DFT results

monoclinic GaBa2GeN [P2_1/m], V_N center, in the growth that favours it most / r2SCAN+rVV10 with HSE06 band edges (remark: further charges may be stable) / defect formation energy with EF halfway between the VBM and CBM: 0.16 eV
ordered Hf0.5Zr0.5O2 [P-4m2], N_O center, site 2g at 0 0.5 0.7, in the growth that favours it most / r2SCAN with HSE06 band edges (remark: further charges may be stable) / defect formation energy with EF halfway between the VBM and CBM: 1.29 eV
ZrO2 [P42/nmc], Re on Zr's site, in the growth that favours it most / r2SCAN with HSE06 band edges / defect formation energy with EF halfway between the VBM and CBM: 1.09 eV
rhombohedral ScKO2 [R-3m], K_i center, in the growth that favours it most / r2SCAN with HSE06 band edges (remark: further charges may be stable) / defect formation energy with EF halfway between the VBM and CBM: 3.51 eV
monoclinic In2BaO4 [P2_1/m], Cl_O center, site 2e at 0.04 0.25 0.69, in the growth that favours it most / r2SCAN with HSE06 band edges (remark: further charges may be stable) / defect formation energy with EF halfway between the VBM and CBM: 0.83 eV
monoclinic Al2Ca4Si2O11 [C2], N_O center, site 4c at 0.02 0.79 0.75, in the growth that favours it most / r2SCAN with HSE06 band edges / defect formation energy with EF halfway between the VBM and CBM: 0.99 eV
trigonal BaGeTeO6 [P312], La_Ba center, in the growth that favours it most / r2SCAN with HSE06 band edges / defect formation energy with EF halfway between the VBM and CBM: -0.08 eV
cubic SnCa6O8 [Fm-3m], Cl_O center, site 24e at 0.22 0 0, in the growth that favours it most / r2SCAN with HSE06 band edges (remark: further charges may be stable) / defect formation energy with EF halfway between the VBM and CBM: 0.54 eV
MgAl2O4 [Cmcm], N on O's site, site 4a at 0 0 0, in the growth that favours it most / r2SCAN with HSE06 band edges (remark: further charges may be stable) / defect formation energy with EF halfway between the VBM and CBM: 0.88 eV
hexagonal AlScCO [P6_3mc], Si_Al center, in the growth that favours it most / r2SCAN with HSE06 band edges (remark: further charges may be stable) / defect formation energy with EF halfway between the VBM and CBM: 0.10 eV
hexagonal Ba3Te2O9 [P6_3/mmc], La_Ba center, site 2c at 1/3 2/3 0.25, in the growth that favours it most / r2SCAN with HSE06 band edges / defect formation energy with EF halfway between the VBM and CBM: 0.36 eV
monoclinic VAlO4 [C2/m], Al_V center, in the growth that favours it most / r2SCAN with HSE06 band edges / defect formation energy with EF halfway between the VBM and CBM: 3.12 eV